DFT results

r2SCAN gives La3NiAu3 (space group Imm2) a R at λ = 450 nm of 52 %, a R at λ = 550 nm of 52 %, a R at λ = 633 nm of 57 % and a R at λ = 650 nm of 58 %. r2SCAN+rVV10 gives cubic Cs₂SbCl₇ (space group Fm3̄m) a density of states effective mass for electrons of 0.32 mₑ, a 300 K effective density of conduction-band states NC of 4.6e+18 per cm³, an energy distance from the lowest conduction band to the next of 3.75 eV, a mh of 1.2 mₑ, a density-of-states mass md* for holes of 9.4 mₑ and an effective valence band density of states (300 K) of 7.2e+20 per cm³. r2SCAN predicts that monoclinic Li₂In₂SiS₆ (space group Cc) has a bulk modulus K of 30 GPa. r2SCAN predicts that 119Sn Mössbauer spectroscopy of cubic ScRuPdSn (space group F4̄3m) has a δ(Sn) relative to CaSnO₃ or SnO₂ of 1.32 mm/s and a ΔEQ(Sn) of 0.00 mm/s. r2SCAN gives orthorhombic Sc₃SiSe₂ (space group Immm) a 3d orbital population per Sc atom (occupied states) of 1.9, a centroid of the occupied Sc 3d PDOS (EF = 0) of -3.02 eV, a 3p orbital population per Si atom (occupied states) of 3.4, a centroid of the occupied Si 3p PDOS (EF = 0) of -2.19 eV, a 4p orbital population per Se atom (occupied states) of 4.8 and a centroid of the occupied Se 4p PDOS (EF = 0) of -4.78 eV. r2SCAN predicts that orthorhombic NiPd₂Sb₂ (space group Ibam) has a C44 of 22.5 GPa, a C55 of 32.4 GPa and a C66 of 52.1 GPa. r2SCAN shifted to the HSE06 gap predicts that SrGa2O4 (space group P21/c) has a refractive index for 589 nm light polarised at an angle of 9° to the a-axis of 1.76, a nb(589 nm) of 1.78 and a refractive index n for 589 nm light polarised almost normal to the a–b plane of 1.78. r2SCAN gives monoclinic CaGaF₅ (space group C2/c) a pressure coefficient of the band gap dE_g/dP of 69.7 meV/GPa, a calculated band-gap deformation potential dE_g/d ln V of -5.72 eV, a calculated logarithmic volume derivative of the minimum direct bandgap of -5.72 eV and a bulk modulus (K) of 82.1 GPa. r2SCAN gives AcNiSbH (space group P3m1) an ε1 at 633 nm of 6.2 and an ε2 at 633 nm of 6.5. HSE06 predicts that monoclinic antimony oxybromide (SbOBr) (space group C2/m) has a calculated Eg (direct) of 3.02 eV, a calculated fundamental gap including spin–orbit effects of 2.98 eV and a calculated spin-orbit-corrected direct band-gap energy of 2.98 eV. r2SCAN gives Cr4SnSe8 (space group F-43m) an avg. Bader charge (Cr) of 1.24 e, an avg. Bader charge (Sn) of 1.26 e and an avg. Bader charge (Se) of -0.78 e. r2SCAN predicts that monoclinic Fe₂CoGaC (space group C2/m) has an average volume per atom of 11.0 Å³/atom. r2SCAN+rVV10 gives C5H4O2S3 (space group P21/c) an energy above the ground-state hull of 347 meV per atom, a cohesive energy of the solid of 4.60 eV/atom and a density of 1.87 g/cm^3. r2SCAN+U gives monoclinic K₂MnP₄O₁₂ (space group Cc) a nearest-neighbour P–O distance of 1.47 Å, a nearest-neighbour Mn–O distance of 2.12 Å and a nearest-neighbour K–O distance of 2.63 Å. r2SCAN+rVV10 shifted to the HSE06 gap gives C22H34N2Ni2O20 (space group P-1) a photon energy hν at the 1 per micron onset of direct absorption of 4.58 eV, a calculated absorption edge offset above Eg of 0.08 eV, a photon energy hν at the 10 per micron onset of direct absorption of 5.60 eV, an α at 589 nm (direct transitions only) of 0.00 per μm and a η_max of an ideal 0.5 μm thick solar cell (direct transitions only) of 0.0 %. r2SCAN gives rhombohedral Ba₂Pt₆GeB (space group R3̄m) a ρλ along the worst axis of 102 ×10⁻¹⁶ Ω m².